{"compound": "monoclinic intermetallic AlZn", "space_group": "Cm, No. 8", "system": "in the unit cell of AlCu", "method": "r²SCAN+SOC", "calculated band gap [eV]": 0.0}
{"compound": "LiCa2AgBr6", "space_group": "R3", "method": "DFT (PBEsol)", "calculated band gap [eV]": 3.2}